DFT results

| Compound | Case | Theory | Remark | Result |
|---|---|---|---|---|
| single O2 molecule on an intact free-standing monolayer of InSe | at the top of the permeation barrier | RPBE-D3(0) on r2SCAN+rVV10 geometries | the gas bonds to the opening on its way, and may stay there; the molecule can also react with the sheet | net spin moment 2 μB |
| a Si dangling bond (backed by three Si) with B in place of the Si near the interface of nitrided SiO2 on Si(001) | 1.4 Å into the Si from interface 1 | HSE06 | one site in one model | net spin moment (charge state -1) 1 μB; length of the B atom's shortest bond, to Si (charge state -1) 1.998 Å; intrinsic atomic orbital (IAO) charge of the B atom (charge state -1) -0.72 e; largest Hirshfeld spin of one atom, on B (charge state -1) 0.43 μB |
| vacant Ge site near the boundary between GeO2 and a Ge(001) substrate | 2.1 Å into the Ge from interface 1, at a site bonded to 4 Ge | HSE06 | one site in one model; its rebonding leaves an atom further out short of a bond | net spin moment (charge state -4) 0.00 μB; shortest distance across the vacancy, Ge-Ge (charge state -4) 2.97 Å |
| C interstitial near the interface of SiO2 on the (0001) and (000-1) faces of 4H-SiC, model 3 | 4.9 Å into the amorphous SiO2 from interface 1, the Si face, (0001), of 4H-SiC against SiO2, bonded to 1 O + 1 Si at charge +2, bonded to 1 O + 2 Si at charge -1 | HSE06 | one site in one model; the defect moves or rebonds away from this site; its depth differs with its charge | net spin moment (charge state +2) 0.00 μB; length of the C atom's shortest bond, to O (charge state +2) 1.109 Å; intrinsic atomic orbital (IAO) charge of the C atom (charge state +2) 0.28 e |
| Si dangling bond (backed by two O and one Si) with added S near the interface of SiO2 on Si0.75Ge0.25(110) strained to Si | 1.4 angstroms inside the SiO2 (amorphous) from interface 1 | HSE06 | one site in one model; the passivant also bonds to other atoms | net spin moment (charge state 0) 1 μB; length of the S atom's shortest bond, to Si (charge state 0) 2.133 Å; intrinsic atomic orbital (IAO) charge of the S atom (charge state 0) -0.37 e; largest Hirshfeld spin of one atom, on Si (charge state 0) 0.30 μB |
| a Si vacancy with added 3 H near the interface of HfO2/SiO2 on Si(001) | 3.0 Å into the Si from interface 1, the upper (001) face of Si against SiO2 | HSE06 | one site in one model | net spin moment (charge state 0) 1 μB; largest Hirshfeld spin of one atom, on Si (charge state 0) 0.51 μB |
| a-La2O3/a-HfO2 interface with a nearby oxygen vacancy | interface 1, depth 1.2 Å into a-La2O3, CN(Hf) = 1, CN(La) = 3 | HSE06 | one site in one model | net spin moment (charge state -2) 0.00 μB; shortest distance across the vacancy, La-La (charge state -2) 3.42 Å |
| substitutional C at the O site with added H near the interface between amorphous Al2O3 and bixbyite In2O3(001) | in bixbyite In2O3, 2.5 Å from interface 1 | HSE06 | one site in one model; the passivant doesn't stay bonded at the defect; its depth differs with its charge | net spin moment (charge state +5) 0.00 μB |
| interstitial O near the interface of amorphous HfO2 on amorphous InGaZnO4 | 3.8 Å into the amorphous HfO2 from interface 1, bonded to 3 Hf at charge +2, bonded to 1 Ga + 2 Hf + 1 In at charge -2 | HSE06 | one site in one model; the defect moves or rebonds away from this site | net spin moment (charge state -1) 1 μB; length of the O atom's shortest bond, to Hf (charge state -1) 2.068 Å; intrinsic atomic orbital (IAO) charge of the O atom (charge state -1) -0.81 e; largest Hirshfeld spin of one atom, on O (charge state -1) 0.50 μB |
| an O vacancy near the interface of monoclinic ZrO2(001) on amorphous SiO2 | 3.5 Å into the monoclinic ZrO2 from interface 2, at a site bonded to 3 Zr | HSE06 | one site in one model | net spin moment (charge state 0) 0.00 μB; shortest distance across the vacancy, Zr-Zr (charge state 0) 3.16 Å |
| a Si vacancy with added 3 H near the interface of pseudomorphic Si0.75Ge0.25 on Si(001) | 3.4 Å into the Si from interface 1 | HSE06 | one site in one model | net spin moment (charge state 0) 1 μB; largest Hirshfeld spin of one atom, on Si (charge state 0) 0.49 μB |
| interstitial O near the interface of amorphous HfO2 on amorphous Al2O3 | 0.9 Å into the amorphous HfO2 from interface 1, bonded to 1 Hf + 1 O at charge +2, bonded to 2 Al + 1 Hf at charge -2 | HSE06 | one site in one model | net spin moment (charge state +1) 1 μB; length of the O atom's shortest bond, to O (charge state +1) 1.299 Å; intrinsic atomic orbital (IAO) charge of the O atom (charge state +1) -0.15 e; largest Hirshfeld spin of one atom, on O (charge state +1) 0.47 μB |